Calculated properties

Q: What does DD-RSH-CAM with spin-orbit coupling give for SrZn4O5 [P6_3mc]?
A: The calculated DD-RSH-CAM Eg(min. direct) − Eg(fundamental) is 0.00 eV.

Task: estimate the DD-RSH-CAM with spin-orbit coupling result for triclinic zinc molybdate.
Answer: calculated DD-RSH-CAM Eg(min. direct) − Eg(fundamental) 0.04 eV

Task: estimate the DD-RSH-CAM with spin-orbit coupling result for Zn2Ge2SbP3 [C2].
Answer: calculated DD-RSH-CAM Eg(min. direct) − Eg(fundamental) 0.00 eV

Task: estimate the DD-RSH-CAM result for pseudobrookite Sc2TiO5.
Answer: calculated DD-RSH-CAM Eg(min. direct) − Eg(fundamental) 0.07 eV

Q: What does DD-RSH-CAM with spin-orbit coupling give for AgZn2GaO4 [Pmn2_1]?
A: The calculated DD-RSH-CAM Eg(min. direct) − Eg(fundamental) is 0.03 eV.

Task: estimate the DD-RSH-CAM result for Sc3BO6 [Cmc2_1].
Answer: calculated DD-RSH-CAM Eg(min. direct) − Eg(fundamental) 0.04 eV

Q: What does DD-RSH-CAM with spin-orbit coupling give for Be2Si2SbP3 [C2]?
A: The calculated DD-RSH-CAM Eg(min. direct) − Eg(fundamental) is 0.06 eV.

Task: estimate the DD-RSH-CAM with spin-orbit coupling result for BiInS3 [Cmc21].
Answer: calculated DD-RSH-CAM Eg(min. direct) − Eg(fundamental) 0.35 eV